r2SCAN meta-GGA predicts that Ba$_2$F$_2$Fe$_2$OS$_2$ (space group I4/mmm, no. 139) has a stiffness coefficient c$_{11}$ of 136 GPa, a stiffness coefficient c$_{12}$ of 71.0 GPa, a stiffness coefficient c$_{13}$ of 46.2 GPa, a stiffness coefficient c$_{33}$ of 98.6 GPa, a stiffness coefficient c$_{44}$ of 39.5 GPa and a stiffness coefficient c$_{66}$ of 50.6 GPa.

r2SCAN meta-GGA predicts that PTiV (space group Pnma, no. 62) has a stiffness coefficient c$_{44}$ of 140 GPa, a stiffness coefficient c$_{55}$ of 115 GPa and a stiffness coefficient c$_{66}$ of 157 GPa.

r2SCAN+rVV10 predicts that C$_{12}$H$_{17}$NO$_3$S (space group P$\bar{1}$, no. 2) has a stiffness coefficient c$_{45}$ of -0.2 GPa, a stiffness coefficient c$_{46}$ of -0.3 GPa and a stiffness coefficient c$_{56}$ of 0.3 GPa.

r2SCAN+U predicts that As$_2$Ni$_2$O$_8$Sr (space group R$\bar{3}$, no. 148) has a stiffness coefficient c$_{11}$ of 193 GPa, a stiffness coefficient c$_{12}$ of 80.1 GPa, a stiffness coefficient c$_{13}$ of 42.3 GPa, a stiffness coefficient c$_{33}$ of 64.0 GPa, a stiffness coefficient c$_{44}$ of 45.8 GPa and a stiffness coefficient c$_{14}$ of -4.8 GPa.

r2SCAN+rVV10 gives Eu$_2$(C$_4$O$_4$)$_2$(C$_2$O$_4$)·4H$_2$O (space group P2$_1$/c, no. 14) a stiffness coefficient c$_{11}$ of 56.5 GPa, a stiffness coefficient c$_{12}$ of 25.5 GPa, a stiffness coefficient c$_{13}$ of 14.9 GPa, a stiffness coefficient c$_{22}$ of 33.3 GPa, a stiffness coefficient c$_{23}$ of 13.4 GPa and a stiffness coefficient c$_{33}$ of 49.8 GPa.

r2SCAN meta-GGA gives Ag$_3$La$_2$Sr (space group P4/mmm, no. 123) a stiffness coefficient c$_{11}$ of 64.9 GPa, a stiffness coefficient c$_{12}$ of 34.3 GPa, a stiffness coefficient c$_{13}$ of 33.5 GPa, a stiffness coefficient c$_{33}$ of 68.3 GPa, a stiffness coefficient c$_{44}$ of 19.2 GPa and a stiffness coefficient c$_{66}$ of 22.2 GPa.

r2SCAN meta-GGA predicts that C$_6$Cs$_2$MnN$_6$Na (space group P2$_1$/c, no. 14) has a stiffness coefficient c$_{11}$ of 23.9 GPa, a stiffness coefficient c$_{12}$ of 18.5 GPa, a stiffness coefficient c$_{13}$ of 13.7 GPa, a stiffness coefficient c$_{22}$ of 28.1 GPa, a stiffness coefficient c$_{23}$ of 13.1 GPa and a stiffness coefficient c$_{33}$ of 38.7 GPa.

r2SCAN meta-GGA predicts that GaO$_5$SrTa (space group C2/c, no. 15) has a stiffness coefficient c$_{11}$ of 167 GPa, a stiffness coefficient c$_{12}$ of 74.6 GPa, a stiffness coefficient c$_{13}$ of 73.5 GPa, a stiffness coefficient c$_{22}$ of 259 GPa, a stiffness coefficient c$_{23}$ of 89.9 GPa and a stiffness coefficient c$_{33}$ of 243 GPa.

r2SCAN meta-GGA predicts that Au$_2$Ga$_4$Mg$_3$ (space group C2/m, no. 12) has a stiffness coefficient c$_{11}$ of 78.9 GPa, a stiffness coefficient c$_{12}$ of 68.7 GPa, a stiffness coefficient c$_{13}$ of 65.6 GPa, a stiffness coefficient c$_{22}$ of 130 GPa, a stiffness coefficient c$_{23}$ of 64.3 GPa and a stiffness coefficient c$_{33}$ of 85.7 GPa.

r2SCAN meta-GGA predicts that N$_3$NbSr$_2$ (space group Cmc2$_1$, no. 36) has a stiffness coefficient c$_{44}$ of 53.7 GPa, a stiffness coefficient c$_{55}$ of 46.7 GPa and a stiffness coefficient c$_{66}$ of 18.2 GPa.

r2SCAN meta-GGA gives CaCu$_3$Se$_3$ (space group R$\bar{3}$, no. 148) a stiffness coefficient c$_{11}$ of 100 GPa, a stiffness coefficient c$_{12}$ of 44.3 GPa, a stiffness coefficient c$_{13}$ of 33.5 GPa, a stiffness coefficient c$_{33}$ of 85.4 GPa, a stiffness coefficient c$_{44}$ of 17.5 GPa and a stiffness coefficient c$_{14}$ of 0.7 GPa.

r2SCAN meta-GGA gives Ba$_6$In$_5$N (space group R$\bar{3}$c, no. 167) a stiffness coefficient c$_{11}$ of 43.6 GPa, a stiffness coefficient c$_{12}$ of 19.5 GPa, a stiffness coefficient c$_{13}$ of 19.1 GPa, a stiffness coefficient c$_{33}$ of 51.0 GPa, a stiffness coefficient c$_{44}$ of 17.7 GPa and a stiffness coefficient c$_{14}$ of 3.7 GPa.